Simulation summary

gas-phase dissociative ionization e⁻ + GaCl2(Me-amd) → GaCl(Me-amd) + Cl⁺ + 2 e⁻, Me-amd: N,N'-dimethylacetamidinato by r²SCAN-D4//ωB97X-D3(BJ) (remark: not checked against measurements) → thermochemical threshold energy at 0 K 17.47 eV
gas-phase DI process e⁻ + BBr3(CO) → 2e⁻ + BBr3⁺ + CO by CCSD(T)//ωB97X-D3(BJ) (remark: not checked against measurements) → thermochemical threshold energy at 0 K 10.45 eV
dissociative electron attachment to gas-phase GeH3(vinyl) yielding C2H3⁻ and neutral GeH3 by CCSD(T)//ωB97X-D3(BJ) (remark: not checked against measurements) → thermochemical threshold energy at 0 K 2.99 eV
gas-phase dissociative ionization e⁻ + PH2(NEtMe) → PH(NEtMe) + H⁺ + 2 e⁻ by PBE0-D3(BJ)//ωB97X-D3(BJ) (remark: not checked against measurements) → thermochemical threshold energy at 0 K 16.62 eV
polar dissociation of an isolated IrO2I molecule to IrOI⁺ and O⁻ by electron impact by r²SCAN-D4//ωB97X-D3(BJ) (remark: not checked against measurements; a ground state's spin is unsure) → thermochemical threshold energy at 0 K 13.10 eV
the gas-phase dissociative ionization e⁻ + CH2Ph → Ph + CH2⁺ + 2 e⁻, parent molecule: benzyl radical by CCSD(T)//ωB97X-D3(BJ) (remark: not checked against measurements) → thermochemical threshold energy at 0 K 15.57 eV
the gas-phase ion-pair formation e⁻ + GaCpMe2 → GaCpMe⁺ + CH3⁻ + e⁻ by PBE0-D3(BJ)//ωB97X-D3(BJ) (remark: not checked against measurements) → thermochemical threshold energy at 0 K 8.47 eV
gas-phase dissociative electron attachment e⁻ + SnCl2(PMe3) → SnCl2⁻ + PMe3 by B2GP-PLYP-D3(BJ)//ωB97X-D3(BJ) (remark: not checked against measurements) → thermochemical threshold energy at 0 K -0.36 eV
the gas-phase dissociative electron attachment e⁻ + WCpH → WCp⁻ + H by r²SCAN-D4//ωB97X-D3(BJ) (remark: not checked against measurements; a ground state's spin is unsure) → thermochemical threshold energy at 0 K 2.69 eV
gas-phase dissociative ionization e⁻ + AlMe(OH2) → AlMe⁺ + H2O + 2 e⁻ by B2GP-PLYP-D3(BJ)//ωB97X-D3(BJ) (remark: not checked against measurements) → thermochemical threshold energy at 0 K 7.94 eV
the gas-phase dissociative electron attachment e⁻ + PF2Cl → PF2⁻ + Cl by ωB97M-V//ωB97X-D3(BJ) (remark: not checked against measurements) → thermochemical threshold energy at 0 K 2.98 eV
reaction Ir(SiH3)(CO)(g) + e⁻ → Ir(SiH3)⁺(g, rearranged) + CO(g) + 2e⁻ by PBE0-D3(BJ)//ωB97X-D3(BJ) (remark: not checked against measurements) → thermochemical threshold energy at 0 K 9.76 eV